First-principles data

silicon-I, complex of tin on a lattice site and zinc on a lattice site, spin-polarized, total moment 0 μB at charge state 0 and 1 μB at charge state -1 | r²SCAN (remark: such values missed their lab check) | relaxation energy in charge state 0, from the equilibrium geometry of charge state -1 0.06 eV | Huang–Rhys S of the final charge state 0 after a vertical transition at the geometry of charge state -1 2.7 | effective phonon energy at charge 0, 0/-1 configuration coordinate 23 meV | relaxation energy in charge state -1, from the equilibrium geometry of charge state 0 0.07 eV | Huang–Rhys S of the final charge state -1 after a vertical transition at the geometry of charge state 0 3.0 | effective phonon energy at charge -1, 0/-1 configuration coordinate 25 meV
monoclinic HfO2 [P21/c], Mg on Hf's site next to Ti on Hf's site, net spin 0 μB at charge 0 and 1 μB at charge -1, in a metastable form at charge -1 | r²SCAN (remark: one charge is never the lowest (negative U); from an extrapolated curve; such values missed their lab check) | relaxation energy in charge state 0, from the equilibrium geometry of charge state -1 2.17 eV
4H-silicon carbide, ruthenium interstitial, spin-polarized, total moment 0 μB at charge state +2 and 1 μB at charge state +1 | HSE06 (remark: such values missed their lab check) | relaxation energy in charge state +2, from the equilibrium geometry of charge state +1 0.42 eV | Huang–Rhys S of the final charge state +2 after a vertical transition at the geometry of charge state +1 6.8 | effective phonon energy at charge +2, +2/+1 configuration coordinate 54 meV | relaxation energy in charge state +1, from the equilibrium geometry of charge state +2 0.28 eV | Huang–Rhys S of the final charge state +1 after a vertical transition at the geometry of charge state +2 5.2 | effective phonon energy at charge +1, +2/+1 configuration coordinate 44 meV
wurtzite ZnO [P63mc], As on O's site, net spin 2 μB at charge +1 and 1 μB at charge 0 | HISS (remark: such values missed their lab check) | relaxation energy in charge state +1, from the equilibrium geometry of charge state 0 0.74 eV | Huang–Rhys S of the final charge state +1 after a vertical transition at the geometry of charge state 0 25 | effective phonon energy at charge +1, +1/0 configuration coordinate 24 meV | relaxation energy in charge state 0, from the equilibrium geometry of charge state +1 0.77 eV | Huang–Rhys S of the final charge state 0 after a vertical transition at the geometry of charge state +1 23 | effective phonon energy at charge 0, +1/0 configuration coordinate 28 meV
zinc-blende Si₀.₅Ge₀.₅, complex of a hydrogen interstitial and an oxygen interstitial, chemically ordered alloy, total spin moment of 0 μ_B in the +1 charge state and 1 μ_B in the 0 charge state, with the +1 state in a metastable geometry | DD-r²SCAN (remark: one charge is never the lowest (negative U); such values missed their lab check) | relaxation energy in charge state +1, from the equilibrium geometry of charge state 0 0.75 eV | relaxation energy in charge state 0, from the equilibrium geometry of charge state +1 0.21 eV
alpha-Al2O3 [R-3c], Re on Al's site, net spin 1 μB at charge -1 and 0 μB at charge -2 | r²SCAN (remark: such values missed their lab check) | relaxation energy in charge state -1, from the equilibrium geometry of charge state -2 1.19 eV | Huang–Rhys S of the final charge state -1 after a vertical transition at the geometry of charge state -2 19 | effective phonon energy at charge -1, -1/-2 configuration coordinate 53 meV | relaxation energy in charge state -2, from the equilibrium geometry of charge state -1 1.12 eV | Huang–Rhys S of the final charge state -2 after a vertical transition at the geometry of charge state -1 18 | effective phonon energy at charge -2, -1/-2 configuration coordinate 50 meV
α-quartz germania [No. 152], hydrogen interstitial, spin-polarized, total moment 0 μB at charge state +1 and 1 μB at charge state 0 | r²SCAN (remark: one charge is never the lowest (negative U); from an extrapolated curve; such values missed their lab check) | relaxation energy in charge state 0, from the equilibrium geometry of charge state +1 1.88 eV | Huang–Rhys S of the final charge state 0 after a vertical transition at the geometry of charge state +1 82
zircon-type ZrSiO₄, aluminum at the silicon position, spin-polarized, total moment 1 μB at charge state 0 and 0 μB at charge state -1 | r²SCAN (remark: the same atoms are lower as another defect; from an extrapolated curve; such values missed their lab check) | relaxation energy in charge state 0, from the equilibrium geometry of charge state -1 0.36 eV | Huang–Rhys S of the final charge state 0 after a vertical transition at the geometry of charge state -1 5.1
beta-silicon nitride, complex of germanium at the silicon position and germanium at the silicon position, spin-polarized, total moment 0 μB at charge state 0 and 1 μB at charge state -1 | HISS (remark: one charge is never the lowest (negative U); the pair isn't bound at some charges; such values missed their lab check) | relaxation energy in charge state 0, from the equilibrium geometry of charge state -1 1.82 eV | Huang–Rhys S of the final charge state 0 after a vertical transition at the geometry of charge state -1 38 | effective phonon energy at charge 0, 0/-1 configuration coordinate 44 meV | effective phonon energy at charge -1, 0/-1 configuration coordinate 43 meV | emission linewidth at 0 K for hole capture by the -1 charge state 0.73 eV
rutile titania, titanium vacancy, total magnetization (μB): 0 for q = -2, 1 for q = -3, metastable minimum for q = -3 | HSE06 (remark: one charge is never the lowest (negative U); an unsure charge correction; depends on the cell's size; from an extrapolated curve; such values missed their lab check) | relaxation energy in charge state -3, from the equilibrium geometry of charge state -2 0.81 eV | Huang–Rhys S of the final charge state -3 after a vertical transition at the geometry of charge state -2 14
hexagonal La2O3 [P-3m1], C on La's site, net spin 1 μB at charge -4 and 0 μB at charge -5 | r²SCAN (remark: the same atoms are lower as another defect; an unsure charge correction; such values missed their lab check) | relaxation energy in charge state -4, from the equilibrium geometry of charge state -5 0.93 eV | Huang–Rhys S of the final charge state -4 after a vertical transition at the geometry of charge state -5 42 | effective phonon energy at charge -4, -4/-5 configuration coordinate 17 meV | relaxation energy in charge state -5, from the equilibrium geometry of charge state -4 0.88 eV | Huang–Rhys S of the final charge state -5 after a vertical transition at the geometry of charge state -4 31 | effective phonon energy at charge -5, -4/-5 configuration coordinate 22 meV
HfZrO4 [Pc], Sc on Hf's site next to a vacancy of O, on the O site with 2 Hf + 2 Zr neighbours at a mean 2.19 Å, net spin 1 μB at charge -2 and 0 μB at charge -3, in a metastable form at charge -3 | DD-r²SCAN (remark: the pair isn't bound at some charges; such values missed their lab check) | relaxation energy in charge state -2, from the equilibrium geometry of charge state -3 0.76 eV | Huang–Rhys S of the final charge state -2 after a vertical transition at the geometry of charge state -3 17 | effective phonon energy at charge -2, -2/-3 configuration coordinate 34 meV | relaxation energy in charge state -3, from the equilibrium geometry of charge state -2 0.66 eV | Huang–Rhys S of the final charge state -3 after a vertical transition at the geometry of charge state -2 15 | effective phonon energy at charge -3, -2/-3 configuration coordinate 33 meV